Simulation summary

We ran HSE06 on an antimony-on-tellurium substitution in rhombohedral Bi$_{2}$Te$_{3}$ (R$\bar{3}$m) (occupying the 6c position, with site-to-neighbor distances to 3 Bi and 2 Te averaging 3.36 Å) and found that its nearest-neighbour Sb–Te distance, charge state +1 is 2.81 angstrom and its Sb off-site displacement, q = +1 is 0.59 angstrom.